Computed values

Within r2SCAN meta-GGA, decohesion between adjacent (10-14) planes in SiC (carborundum) (P63mc) (4H polytype, cut between atomic planes 0.16 Å apart, with Si outermost on one side and C on the other) (remark: not checked against measurements) is found to have a peak traction (in rigid separation) of 74.7 GPa and an opening at the peak traction of 0.68 Å.